| Formula | Case | Method | Remark | Harmonic wavenumber [cm-1] |
|---|---|---|---|---|
| a-SiO2 (4.1 OH/nm²) | band of the symmetric C-H stretch of CH3 bonded to O (the lower in wavenumber of 2 such; one mode per cell) at the reacting site after the step O-H* + O-Hf(OMe)3* → (O)2Hf(OMe)2* + MeOH (earlier: Hf(OMe)4 monomer binds at O-H and loses OMe as MeOH), simulation cell of 1.5 nm² | DFT-PBEsol | such values missed their lab check in r2SCAN+rVV10; one small patch, and a learned potential made the glass; the product may have lower forms | 2825 |